Within PBE, MgO6Zn5 (P3m1) is found to have a calculated energy band gap of 0.99 eV.
The (100) surface of mercuric telluride (HgTe) (I-4m2) (5.9 Å film) was studied in r2SCAN+rVV10, where its calculated energy band gap equals 0.00 eV. In the lab, bulk HgTe (zincblende, F-43m) shows a band gap of 0.0 eV (298 K, zero-gap, direct).
The (111) surface of Pd (Fm-3m) (9.0 Å film) was studied in PBEsol+SOC, where its calculated energy band gap equals 0.00 eV. In experiments on bulk Pd (Fm-3m), the band gap is 0 eV (a metal, no gap).
Within r²SCAN, spinel nickel cobalt sulphide is found to have a calculated energy band gap of 0.00 eV. Measurements on NiCo2S4 (Fd-3m) find a band gap of 0 eV (spinel, metallic, no gap).